At the DD-r2SCAN level, the Zr_{Ga}–V_{Ga} complex in β-Ga2O3 (on two Ga sites with 4 and 6 O neighbours (mean bond lengths 1.84 and 2.00 Å, respectively), total moment 1 μB at q = -1 and 0 μB at q = -2, metastable geometry at q = -1 and -2) (remark: one charge is never the lowest (negative U); the host also self-traps holes; from an extrapolated curve; such barriers missed their lab check, and real ones can be far lower) shows a classical hole trapping barrier from configuration-coordinate potential energy curves, defect charge -2 before capture of 0.59 eV.

According to DD-r2SCAN, the point defect Tc_{Ti} in rutile TiO2 (spin state with total moment 2 μB for defect charge +1 and 3 μB for defect charge 0) (remark: depends on the cell's size; the host also self-traps holes; from an extrapolated curve; such barriers missed their lab check, and real ones can be far lower) has a classical hole trapping barrier from configuration-coordinate potential energy curves, defect charge 0 before capture of 0.15 eV.

At the DD-r2SCAN level, O on As's site next to a vacancy of As in zinc-blende GaAs (F-43m) (net spin 1 μB at charge +1 and 0 μB at charge 0, in a metastable form at charge +1) (remark: one charge is never the lowest (negative U); one vibration describes it poorly; from an extrapolated curve; such barriers missed their lab check, and real ones can be far lower) shows a classical hole trapping barrier from configuration-coordinate potential energy curves, defect charge 0 before capture of 0.01 eV and a Marcus barrier for hole capture in charge state 0 of 0.00 eV.

According to HSE06 hybrid DFT, Cl on O's site in monoclinic ZrO2 (P21/c) (on the O site with 3 Zr neighbours at a mean 2.09 Å, net spin 1 μB at charge +2 and 0 μB at charge +1) (remark: one charge is never the lowest (negative U); the host also self-traps holes; from an extrapolated curve; such barriers missed their lab check, and real ones can be far lower) has a classical hole trapping barrier from configuration-coordinate potential energy curves, defect charge +1 before capture of 0.14 eV and a Marcus barrier for hole capture in charge state +1 of 0.15 eV.

According to HISS, the point defect Fe_{Hf} in hafnium zirconium oxide HfZrO4 (Pc) (spin state with total moment 5 μB for defect charge -1 and 4 μB for defect charge -2) (remark: the host also self-traps holes; such barriers missed their lab check, and real ones can be far lower) has a classical hole trapping barrier from configuration-coordinate potential energy curves, defect charge -2 before capture of 1.72 eV and a Marcus barrier for hole capture in charge state -2 of 1.50 eV.

According to r2SCAN meta-GGA, a vacancy of O next to interstitial H in monoclinic HfO2 (P21/c) (on the O site with 4 Hf neighbours at a mean 2.20 Å, net spin 0 μB at charge -1 and 1 μB at charge -2) (remark: from an extrapolated curve; such barriers missed their lab check, and real ones can be far lower) has a classical electron capture barrier at charge -1 from the configuration coordinate diagram of 0.16 eV and a Marcus electron-capture barrier, q = -1 of 0.16 eV.

According to DD-r2SCAN, the point defect Si_{Al} in corundum (Al2O3) (μ_tot(q = 0) = 1 μB, μ_tot(q = -1) = 0 μB, q = -1 in a metastable atomic configuration) (remark: one charge is never the lowest (negative U); such barriers missed their lab check, and real ones can be far lower) has a classical electron capture barrier at charge 0 from the configuration coordinate diagram of 0.00 eV and a Marcus electron-capture barrier, q = 0 of 0.00 eV.

According to HSE06 hybrid DFT, the P_{C}–V_{C} complex in 4H-SiC (P63mc) (hk configuration on the C sublattice, M = 1 μB (q = +2) and 0 μB (q = +1), metastable geometry in the +2 charge state) (remark: from an extrapolated curve; such barriers missed their lab check, and real ones can be far lower) has a classical electron capture barrier at charge +2 from the configuration coordinate diagram of 1.96 eV.